orthorhombic CoGeH₃ in Cmcm, fixed CoSnH₃ cell | rev-vdW-DF2 | density of states within about 0.2 eV of the Fermi level 0.493 states/eV per atom
hexagonal VB₂, +1.6% axial strain along [1-100] at fixed cross-section | PBEsol | lowest optical phonon at the zone centre (negative if imaginary) 462.4 cm⁻¹
monoclinic Sb₄SSeTe₄ in C2/m | SevenNet-l3i5 (machine-learned potential) (remark: doubtful: it includes the strain energy of another functional's geometry) | formation energy -0.17 eV per atom
B2 CoGa, -4.5% biaxial (001) strain at constant perpendicular cell length | PET-MAD-S 1.6 (machine-learned potential) | energy relative to the unstrained cell 64.10 meV/atom | mean in-plane stress, positive in tension -22.36 GPa
trigonal MgCdZnS₃ in P3m1, +2.4% biaxial (0001) strain at constant perpendicular cell length | PBEsol | mean electron effective mass 0.16 electron masses
monoclinic Co₂AgCu in P2/m | PBEsol | formation energy 0.34 eV per atom
YScFe2O6 in P-3m1 | PBE | net magnetic moment 0.85 μB per atom
tetragonal LuMn₂Si₂ in I4/mmm | r²SCAN | net magnetic moment 0.89 μB per atom
triclinic ordered Hf₀.₇₅Zr₀.₂₅O₂ in P1, (001)-plane biaxial strain: +0.75% | PBE | mean electron effective mass 2.13 electron masses
Tl6AsSbO6 in Cm, at 1 GPa | PBE | lattice constant a 7.565 Å | lattice constant b 8.841 Å | lattice constant c 9.409 Å | density 8.111 g/cm³ | mean distance to the nearest neighbour 2.190 Å | shortest distance from O to its first shell of neighbours 1.799 Å
monoclinic ordered Sc₀.₈₇₅In₀.₁₂₅N in C2/m, (010)-plane biaxial strain: -1% | PBE | lattice constant a 11.01 Å | lattice constant b 6.448 Å | lattice constant c 5.502 Å | density 4.887 g/cm³ | mean distance to the nearest neighbour 2.222 Å | shortest distance from In to its first shell of neighbours 2.311 Å
rhombohedral ordered AlAs₀.₅Sb₀.₅ in R3m, +1% uniaxial strain parallel to [11-20] | PBE | energy relative to the unstrained cell 0.688 meV/atom | uniaxial stress, positive in tension 0.841 GPa
MnNbO4 in Cmmm | PET-OMat-S (machine-learned potential) (remark: not the ground state) | volume 12.0 Å³ per atom
triclinic ordered Hf₀.₂₅Zr₀.₇₅O₂ in P1, -3% uniaxial strain parallel to [001] | PBE | lattice constant a 5.179 Å | lattice constant b 5.286 Å | lattice constant c 5.204 Å | density 6.848 g/cm³ | mean distance to the nearest neighbour 2.097 Å | shortest distance from Hf to its first shell of neighbours 2.059 Å
hexagonal GaBNP in P-6m2, +1% biaxial (0001) strain at constant perpendicular cell length | PET-OMat-S+D3(BJ) (machine-learned potential) | energy relative to the unstrained cell 5.301 meV/atom | mean in-plane stress, positive in tension 5.220 GPa
2H-LiNbS₂ in P6₃/mmc, -1.2% uniaxial strain parallel to [11-20] | CHGNet 0.3.0 (machine-learned potential) | energy relative to the unstrained cell 0.484 meV/atom | uniaxial stress, positive in tension -0.763 GPa